amorphous InGaZnO4, In atom (bonded to 5 O; 3.72 Å from the defect) at interstitial H (charge -1; as H on metal; nearest metals Ga at 1.7 Å, Zn at 1.8 Å, Ga at 2.9 Å, Zn at 2.9 Å and Ga at 3.2 Å)
functional: LAK on r²SCAN geometries
remark: such values missed their lab check, which had only other elements; a learned potential made the glass; usually not the lowest form at this charge
C_Q(¹¹⁵In): 192 MHz